DFT results

| Formula | Symmetry | System | Functional | Result | experimental value |
|---|---|---|---|---|---|
| CaTe₂O₇ | Imma | - | r²SCAN | average volume per atom 13 Å³ per atom | - |
| Mg₃W₂O₁₀ | Pbcn | - | r²SCAN | theoretical min. direct gap 1.11 eV | - |
| ScTcN₂ | Pnma | - | r²SCAN | average volume per atom 10 Å³ per atom | - |
| FeTe | Cmc2₁ | - | r2SCAN+rVV10 | site magnetic moment (max.) 3.24 μ_B; net magnetization 0.00 T; energetic preference for ferromagnetism over the lowest-lying alternative ordering -241 meV per magnetic atom | FeTe (P4/nmm): ordered moment = 2 μB (for Fe) |
| Fe₂₃B₆ | Cmmm | - | r²SCAN | formation energy from the elements -0.1 eV atom⁻¹ | - |
| BaPdCd | P4/nmm | (001) surface | GGA-PBEsol | surface energy σ 0.3 J/m2 | - |
| Ca₂CdO₃ | C2/m | - | r2SCAN+rVV10 | average volume per atom 13 Å³ per atom | - |
| SrHfN₂ | P6₃/mmc | - | r²SCAN | average volume per atom 14 Å³ per atom | - |